gaseous ZnMeBr, name: bromo(methyl)zinc by ωB97M-V without VV10//ωB97X-D3(BJ) (remark: not checked against measurements) → static electronic polarizability (α_xx + α_yy + α_zz)/3 9.05 Å³
gaseous Si(OMe)2(OiPr), name: isopropoxodimethoxosilicon by ωB97M-V without VV10//ωB97X-D3(BJ) (remark: not checked against measurements) → static electronic polarizability (α_xx + α_yy + α_zz)/3 15.7 Å³
gaseous Zn(SH)2, name: bis(sulfanyl)zinc by ωB97M-V without VV10//ωB97X-D3(BJ) (remark: not checked against measurements) → static electronic polarizability (α_xx + α_yy + α_zz)/3 10.5 Å³
gaseous NbO(NH2), name: amidooxoniobium by ωB97M-V without VV10//ωB97X-D3(BJ) (remark: not checked against measurements) → static electronic polarizability (α_xx + α_yy + α_zz)/3 11.7 Å³
gaseous ZnEt(NMe2), name: (dimethylamido)(ethyl)zinc by ωB97M-V without VV10//ωB97X-D3(BJ) (remark: not checked against measurements) → static electronic polarizability (α_xx + α_yy + α_zz)/3 13.1 Å³
gaseous RhCp(chd), name: (1,3-cyclohexadiene)(cyclopentadienyl)rhodium by ωB97M-V without VV10//ωB97X-D3(BJ) (remark: not checked against measurements) → static electronic polarizability (α_xx + α_yy + α_zz)/3 22.6 Å³
gaseous TaFCl3, name: trichlorofluorotantalum by ωB97M-V without VV10//ωB97X-D3(BJ) (remark: not checked against measurements) → static electronic polarizability (α_xx + α_yy + α_zz)/3 12.4 Å³
gaseous Sc(MeCp)2, name: bis(methylcyclopentadienyl)scandium by ωB97M-V without VV10//ωB97X-D3(BJ) (remark: not checked against measurements) → static electronic polarizability (α_xx + α_yy + α_zz)/3 24.3 Å³
gaseous Pd(PF3), name: (trifluorophosphine)palladium by ωB97M-V without VV10//ωB97X-D3(BJ) (remark: not checked against measurements) → static electronic polarizability (α_xx + α_yy + α_zz)/3 7.79 Å³
gaseous RuCp(CO)2, name: dicarbonyl(cyclopentadienyl)ruthenium by ωB97M-V without VV10//ωB97X-D3(BJ) (remark: not checked against measurements) → static electronic polarizability (α_xx + α_yy + α_zz)/3 17.5 Å³
gaseous MoO2Cl(NEt2), name: chloro(diethylamido)dioxomolybdenum by ωB97M-V without VV10//ωB97X-D3(BJ) (remark: not checked against measurements) → static electronic polarizability (α_xx + α_yy + α_zz)/3 17.6 Å³
gaseous Zn(NMe2)2, name: bis(dimethylamido)zinc by ωB97M-V without VV10//ωB97X-D3(BJ) (remark: not checked against measurements) → static electronic polarizability (α_xx + α_yy + α_zz)/3 14.6 Å³
gaseous B(NMe2), name: (dimethylamido)boron by ωB97M-V without VV10//ωB97X-D3(BJ) (remark: not checked against measurements) → static electronic polarizability (α_xx + α_yy + α_zz)/3 8.22 Å³
gaseous Ir(cod), name: (1,5-cyclooctadiene)iridium by ωB97M-V without VV10//ωB97X-D3(BJ) (remark: not checked against measurements) → static electronic polarizability (α_xx + α_yy + α_zz)/3 18.9 Å³
gaseous SiCl2(OMe), name: dichloro(methoxo)silicon by ωB97M-V without VV10//ωB97X-D3(BJ) (remark: not checked against measurements) → static electronic polarizability (α_xx + α_yy + α_zz)/3 10.8 Å³
gaseous ZrCl(OMe), name: chloro(methoxo)zirconium by ωB97M-V without VV10//ωB97X-D3(BJ) (remark: not checked against measurements; a ground state's spin is unsure) → static electronic polarizability (α_xx + α_yy + α_zz)/3 15.9 Å³
gaseous InMe2F, name: fluorodimethylindium by ωB97M-V without VV10//ωB97X-D3(BJ) (remark: not checked against measurements) → static electronic polarizability (α_xx + α_yy + α_zz)/3 9.17 Å³
gaseous Cu(NMe2), name: (dimethylamido)copper by ωB97M-V without VV10//ωB97X-D3(BJ) (remark: not checked against measurements) → static electronic polarizability (α_xx + α_yy + α_zz)/3 10.2 Å³
gaseous Ru(cod)(CO)2, name: dicarbonyl(1,5-cyclooctadiene)ruthenium by ωB97M-V without VV10//ωB97X-D3(BJ) (remark: not checked against measurements) → static electronic polarizability (α_xx + α_yy + α_zz)/3 23.7 Å³
gaseous CrOF2, name: difluorooxochromium by ωB97M-V without VV10//ωB97X-D3(BJ) (remark: not checked against measurements) → static electronic polarizability (α_xx + α_yy + α_zz)/3 4.80 Å³
gaseous Se(OH)(OEt), name: ethoxo(hydroxo)selenium by ωB97M-V without VV10//ωB97X-D3(BJ) (remark: not checked against measurements) → static electronic polarizability (α_xx + α_yy + α_zz)/3 9.54 Å³
gaseous BiI, name: bismuth monoiodide by ωB97M-V without VV10//ωB97X-D3(BJ) (remark: not checked against measurements) → static electronic polarizability (α_xx + α_yy + α_zz)/3 12.6 Å³
gaseous Li(OH), name: hydroxolithium by ωB97M-V without VV10//ωB97X-D3(BJ) (remark: not checked against measurements) → static electronic polarizability (α_xx + α_yy + α_zz)/3 2.67 Å³
gaseous Cd(OH)2, name: dihydroxocadmium by ωB97M-V without VV10//ωB97X-D3(BJ) (remark: not checked against measurements) → static electronic polarizability (α_xx + α_yy + α_zz)/3 5.71 Å³
gaseous SiH(NH2)2, name: diamidohydridosilicon by ωB97M-V without VV10//ωB97X-D3(BJ) (remark: not checked against measurements) → static electronic polarizability (α_xx + α_yy + α_zz)/3 7.81 Å³
gaseous BH3(OMe2), name: (dimethyl ether)trihydridoboron by ωB97M-V without VV10//ωB97X-D3(BJ) (remark: not checked against measurements) → static electronic polarizability (α_xx + α_yy + α_zz)/3 7.62 Å³
gaseous RhCp(NH3), name: ammine(cyclopentadienyl)rhodium by ωB97M-V without VV10//ωB97X-D3(BJ) (remark: not checked against measurements) → static electronic polarizability (α_xx + α_yy + α_zz)/3 15.4 Å³
gaseous BHI, name: hydridoiodoboron by ωB97M-V without VV10//ωB97X-D3(BJ) (remark: not checked against measurements) → static electronic polarizability (α_xx + α_yy + α_zz)/3 7.80 Å³
gaseous Te(CF3), name: (trifluoromethyl)tellurium by ωB97M-V without VV10//ωB97X-D3(BJ) (remark: not checked against measurements) → static electronic polarizability (α_xx + α_yy + α_zz)/3 8.13 Å³
gaseous BeCl2, name: beryllium dichloride by ωB97M-V without VV10//ωB97X-D3(BJ) (remark: not checked against measurements) → static electronic polarizability (α_xx + α_yy + α_zz)/3 6.24 Å³
gaseous SF3Br, name: bromotrifluorosulfur by ωB97M-V without VV10//ωB97X-D3(BJ) (remark: not checked against measurements) → static electronic polarizability (α_xx + α_yy + α_zz)/3 7.39 Å³
gaseous WHCl3, name: trichlorohydridotungsten by ωB97M-V without VV10//ωB97X-D3(BJ) (remark: not checked against measurements) → static electronic polarizability (α_xx + α_yy + α_zz)/3 12.7 Å³